formula, system, functional, remark, result
tetragonal (P42/nmc) Hf0.5Zr0.5O2 with Ca on 3.12% of the cation sites and compensating vacancies on 1.56% of the O sites, "clamped to the polar phase's (001) plane at -2% biaxial strain, in its own lowest orientation, one quasi-random Zr16Hf15CaO63 cell", r2SCAN+rVV10, -, ECN of Ca 6.7; average bond length l_av of Ca 2.312 Å; ECN of Hf 6.5; average bond length l_av of Hf 2.128 Å; ECN of Zr 6.6; average bond length l_av of Zr 2.147 Å
"P42/nmc tetragonal HfO₂, Ca on 3.12% of cation sites, compensating O vacancies on 1.56% of O sites", "clamped to the polar phase's (111) plane at +2% biaxial strain, in its own lowest orientation, one quasi-random Hf31CaO63 cell", r2SCAN+rVV10, "the tetragonal cell is distorted, and is tetragonal only on average", ECN of Ca 6.4; average bond length l_av of Ca 2.334 Å; ECN of Hf 6.5; average bond length l_av of Hf 2.129 Å; ECN of O 3.3; average bond length l_av of O 2.133 Å
polar orthorhombic (Pca21) ZrO2 with Ca on 3.12% of the cation sites and compensating vacancies on 1.56% of the O sites, "(111) film at +3% biaxial strain, one quasi-random Zr31CaO63 cell", r2SCAN+rVV10, -, ECN of Ca 5.9; average bond length l_av of Ca 2.325 Å; ECN of Zr 6.4; average bond length l_av of Zr 2.149 Å; ECN of O 3.3; average bond length l_av of O 2.153 Å